rhombohedral SrIrCuZn (R3m, #160) by DFT (PBEsol) => θ_D from the mean sound velocity 233.0 K
orthorhombic Sn₂Ge₃Si₃ (Amm2, #38) by DFT (PBEsol) => θ_D from the mean sound velocity 344.9 K
trigonal RbGaSbH (P3m1, #156) by DFT (PBEsol) => θ_D from the mean sound velocity 220.5 K
monoclinic NbV₂In₃ (C2/m, #12) by DFT (PBEsol) => θ_D from the mean sound velocity 319.2 K
BeZn3S4 (I-42m) by PET-OMat-S (machine-learned potential) => θ_D from the mean sound velocity 410.8 K
Cu3In2GaO6 (C2/m) by DFT (PBEsol) => θ_D from the mean sound velocity 379.9 K
YTeF (Cmcm) by PET-MAD-S 1.6 (machine-learned potential) => θ_D from the mean sound velocity 260.2 K
orthorhombic HfNb₂AlC₄ (Pmmm, #47) by DFT (PBEsol) => θ_D from the mean sound velocity 688.1 K
CsIF6 (R-3m) by hybrid DFT (HSE06) => θ_D from the mean sound velocity 92.55 K
hexagonal YCuP (P6̄m2, #187) by hybrid DFT (HSE06) => θ_D from the mean sound velocity 464.1 K
rhombohedral RbIrSe₂ (R3m, #160) by DFT (PBEsol) => θ_D from the mean sound velocity 240.3 K
In2GaAlSb4 (Amm2) by PET-OMAD-S (machine-learned potential) => θ_D from the mean sound velocity 218.1 K
orthorhombic Fe₉Zn₂Cd (Cmmm, #65) by PET-OMat-S (machine-learned potential) => θ_D from the mean sound velocity 489.5 K
monoclinic NaLiZn₂I₆ (Cm, #8) by DFT (PBEsol) => θ_D from the mean sound velocity 124.4 K
hexagonal Ca₆SeS₅ (P6̄2m, #189) by DFT (PBEsol) => θ_D from the mean sound velocity 418.8 K
rhombohedral SrIrGe₂ (R3̄m, #166) by DFT-LDA => θ_D from the mean sound velocity 239.5 K
tetragonal ScPt₂Ga (I4̄m2, #119) by DFT (PBEsol) => θ_D from the mean sound velocity 237.7 K
monoclinic Ti₂RuMoC₄ (P2/m, #10) by DFT (PBEsol) => θ_D from the mean sound velocity 789.2 K
BaLaZnNbO6 (P1) by DFT (r2SCAN) => θ_D from the mean sound velocity 423.5 K
Al2CO (R-3m) by vdW-DF => θ_D from the mean sound velocity 904.1 K
monoclinic SnPbZn₂SeTe₃ (Pm, #6) by DFT-LDA => θ_D from the mean sound velocity 178.1 K
rhombohedral RbAgF₂ (R3̄m, #166) by vdW-DF2 => θ_D from the mean sound velocity 120.1 K
Hf2TiV3In2C2 (Fmmm) by SevenNet-0 (machine-learned potential) => θ_D from the mean sound velocity 348.2 K
tetragonal WNiCu₂ (P4mm, #99) by DFT (PBEsol) => θ_D from the mean sound velocity 384.6 K
orthorhombic MnPSe (Pmn2₁, #31) by DFT (PBEsol) => θ_D from the mean sound velocity 624.7 K
monoclinic KAlSe₂ (C2, #5) by PET-MAD-S 1.6 (machine-learned potential) => θ_D from the mean sound velocity 148.9 K
RuPtO4 (Cmmm) by DFT (PBEsol) => θ_D from the mean sound velocity 461.6 K
orthorhombic Cd₂Zn₂SeTe₃ (Pmm2, #25) by DFT (PBEsol) => θ_D from the mean sound velocity 194.4 K
trigonal In₃PSb₂ (P3m1, #156) by DFT (PBEsol) => θ_D from the mean sound velocity 212.4 K
La2CuZnN (P4/mmm) by hybrid DFT (HSE06) => θ_D from the mean sound velocity 311.2 K
LiZnH3 (R-3c) by DFT (PBEsol) => θ_D from the mean sound velocity 406.0 K
tetragonal Hg₂GeTe₄ (I4̄2m, #121) by DFT (PBEsol) => θ_D from the mean sound velocity 134.4 K